Calculated properties

barium bismuth scandium oxide (Ba₂BiScO₆) (Fm3̄m) by G0W0@r2SCAN → theoretical difference between the direct and fundamental G0W0 band gaps without excitonic effects 0.00 eV
CsNa₂PS₄ (I4̄2m) by G0W0@r2SCAN → theoretical difference between the direct and fundamental G0W0 band gaps without excitonic effects 0.00 eV
BiCl3 (P63/m) by G0W0@r2SCAN → theoretical difference between the direct and fundamental G0W0 band gaps without excitonic effects 0.30 eV
RbMgHF2 (P4/mmm) by G0W0@r2SCAN → theoretical difference between the direct and fundamental G0W0 band gaps without excitonic effects 0.12 eV
barium titanium tin oxide (Ba₂TiSnO₆) (Fm3̄m) by G0W0@r2SCAN → theoretical difference between the direct and fundamental G0W0 band gaps without excitonic effects 0.06 eV
KPHF₅ (P4/nmm) by G0W0@r2SCAN → theoretical difference between the direct and fundamental G0W0 band gaps without excitonic effects 0.04 eV
CsNbO₂F₂ (Amm2) by G0W0@r2SCAN → theoretical difference between the direct and fundamental G0W0 band gaps without excitonic effects 1.19 eV
Cd(OH)Br (R3m) by G0W0@r2SCAN → theoretical difference between the direct and fundamental G0W0 band gaps without excitonic effects 0.05 eV
silver zinc vanadium oxide (AgZnVO₄) (I4̄) by G0W0@r2SCAN → theoretical difference between the direct and fundamental G0W0 band gaps without excitonic effects 0.16 eV